Computed values

Within LAK, BaPbZr₂O₆ [P4/mmm, No. 123] (-1% biaxial strain in the (001) plane) is found to have a theoretical minimum direct band gap of 3.955 eV. Experimentally, Ga0.75Al0.25As (alloy, F-43m) has a band gap of 1.81 eV (film, 300 K, direct, reflectivity). Ga₃AlAs₄ [P3m1, No. 156] (-1.5% uniaxial strain along [0001]) was studied in DFT (PBE), where its theoretical minimum direct band gap equals 0.464 eV. Experiment gives unstrained Si (Fd-3m) a smallest direct gap of 3.38 eV (298 K, approximate, transition at zone centre, electromodulation reflectance). hexagonal diamond Si (+0.5% biaxial strain in the (10-10) plane) was studied in GW (G0W0 from LDA), where its theoretical minimum direct band gap equals 1.526 eV. Within DFT-LDA, HfSiC₂ [P6₃mc, No. 186] (at 7.5 GPa) is found to have a theoretical minimum direct band gap of 0.972 eV. Experiment gives InSb (F-43m) a band gap of 0.18 eV (sphalerite, at Γ). zinc-blende InSb [F-43m] was studied in r2SCAN meta-GGA (remark: doubtful: the gap is so narrow that the bands may be crossed or inverted), where its theoretical minimum direct band gap equals 0.023 eV. Y₃TaO₇ [Cmcm, No. 63] (at 16 GPa) was studied in HSE06@PBE, where its theoretical minimum direct band gap equals 5.357 eV. Within HSE06 hybrid DFT, a sheet of GeSe (+0.5% biaxial strain in its plane) is found to have a theoretical minimum direct band gap of 3.273 eV. Within HSEsol, TaVO5 [P21/m] (-1% uniaxial strain along [100]) (remark: doubtful: the cell's symmetry or starting geometry may have kept it from a lower structure) is found to have a theoretical minimum direct band gap of 3.089 eV. Experimentally, LiBr (Fm-3m) has a band gap of 7.9 eV. Within GW (G0W0 from PBE), wurtzite LiBr [P63mc] is found to have a theoretical minimum direct band gap of 7.268 eV. As measured, unstrained LiTaO3 (R3c) has a smallest direct gap of 4.9 eV (298 K). Within DFT (PBE), ferroelectric LiTaO3 [R3c] (+1.6% uniaxial strain along [0001], other dimensions held) is found to have a theoretical minimum direct band gap of 3.813 eV. Measurements on unstrained AlP (zincblende, F-43m) find a smallest direct gap of 3.62 eV (298 K). wurtzite AlP [P63mc] (-1% biaxial strain in the (0001) plane) was studied in GW (G0W0 from PBE), where its theoretical minimum direct band gap equals 3.489 eV. A sheet of GeScSbTe4 was studied in DFT (PBEsol), where its theoretical minimum direct band gap equals 0.767 eV.